Simulation summary

1. Rb2AgP (No. 63): DFT (r2SCAN) harmonic mean of the directional hole effective masses 1.860 m_0, polycrystalline shear modulus in the Voigt-Reuss-Hill approximation 10.16 GPa, Hill-averaged Young's modulus 26.49 GPa, Poisson's ratio from the Hill-averaged bulk and shear moduli 0.303, longitudinal wave velocity of the polycrystalline aggregate 2.959 km s⁻¹
2. SrAg2Te2 (No. 139): r2SCAN-L harmonic mean of the directional hole effective masses 0.477 m_0, E − E(P-3m1) 67.03 meV/atom
3. BaLaNaS3 (Cmcm): DFT (r2SCAN) harmonic mean of the directional hole effective masses 1.418 m_0
4. Mg3In2P4 (No. 15), at 6 gigapascals: DFT (PBEsol) harmonic mean of the directional hole effective masses 0.408 m_0
5. SrPbH2O2ClBr (No. 156), ε = +1.6% along [11-20], all other strain components zero: MS1 harmonic mean of the directional hole effective masses 1.831 m_0, total energy per atom referenced to zero strain 0.665 meV/atom, applied uniaxial stress (σ > 0 for tension) 0.941 GPa
6. Mg2AgAlTe4 (No. 121), ε_biax = -0.5% in the (100) plane: DFT (PBEsol) harmonic mean of the directional hole effective masses 0.374 m_0, total energy per atom referenced to zero strain 0.204 meV/atom, average in-plane stress (tensile positive) -0.205 GPa
7. C6H16O14 (No. 2): rVV10 harmonic mean of the directional hole effective masses 1.851 m_0
8. Pb2TiO3F2 (No. 129): DFT (PBEsol) (remark: doubtful: two programs disagree under PBEsol) harmonic mean of the directional hole effective masses 1.466 m_0